First-principles data

compound  space group  case  functional  Bader charge of the Ce atom in charge state +2 [e]  Bader charge of the Ce atom in charge state +1 [e]  Bader charge of the Ce atom in charge state 0 [e]
cubic Zn₄SeS₃  #215  Ce incorporated on the Zn sublattice (CeZn), alloy with an ordered atomic arrangement  DFT (r2SCAN)  1.97  1.86  1.59